DFT results

O vacancy in the vicinity of the a-In3GaZn2O8/a-HfO2 interface (6.0 Å into the amorphous HfO2 from interface 2, total charge +1, reaction: H in the O vacancy → the vacancy + H on a nearby anion) was studied in HSE06 + transition-state theory with a kT/h prefactor (remark: one path at one site in one model; may include a change elsewhere in the stack; not checked against measurements), where its log10 of the zero-point-energy-corrected forward reaction frequency in Hz (s⁻¹) at 125 °C equals -22.6 and its log10 of the zero-point-energy-corrected forward reaction frequency in Hz (s⁻¹) at 400 °C equals -7.8.
near-interface oxygen vacancy in a-SiO2/a-InGaZnO4, structural model 2 (0.5 Å into the amorphous InGaZnO4 from interface 2, total charge 0, reaction: among the atoms of the O vacancy + H2, a step that breaks In-Si, Zn-O and H-H and forms In-O, In-O, In-O, In-H, Zn-O, Zn-O and Si-H) was studied in HISS + transition-state theory with a kT/h prefactor (remark: one path at one site in one model; a more direct path may be much lower; not checked against measurements), where its log10 of the zero-point-energy-corrected forward reaction frequency in Hz (s⁻¹) at 125 °C equals -2.6, its log10 of the zero-point-energy-corrected forward reaction frequency in Hz (s⁻¹) at 400 °C equals 4.0, its log10 k_r (s⁻¹, ZPE-corrected, T = 125 °C) equals -14.6 and its log10 k_r (s⁻¹, ZPE-corrected, T = 400 °C) equals -3.1.
Within HISS + transition-state theory with a kT/h prefactor, regular O atom near the a-HfO2/a-InGa3Zn2O8 interface (3.0 Å into the amorphous HfO2 from interface 2, total charge +1, reaction: O-H → H on another O, sought towards the channel's middle) (remark: one path at one site in one model; not checked against measurements) is found to have a log10 of the zero-point-energy-corrected forward reaction frequency in Hz (s⁻¹) at 125 °C of -4.7, a log10 of the zero-point-energy-corrected forward reaction frequency in Hz (s⁻¹) at 400 °C of 2.7, a log10 k_r (s⁻¹, ZPE-corrected, T = 125 °C) of -3.0 and a log10 k_r (s⁻¹, ZPE-corrected, T = 400 °C) of 3.7.
O vacancy in the vicinity of the a-In2O3/a-HfO2 interface (0.6 Å into the amorphous In2O3 from interface 1, total charge 0, reaction: the O vacancy + H2 → 2 H on its cations) was studied in RPBE + transition-state theory with a kT/h prefactor (remark: one path at one site in one model; not checked against measurements), where its log10 of the zero-point-energy-corrected forward reaction frequency in Hz (s⁻¹) at 125 °C equals -0.5, its log10 of the zero-point-energy-corrected forward reaction frequency in Hz (s⁻¹) at 400 °C equals 5.2, its log10 k_r (s⁻¹, ZPE-corrected, T = 125 °C) equals 4.6 and its log10 k_r (s⁻¹, ZPE-corrected, T = 400 °C) equals 8.2.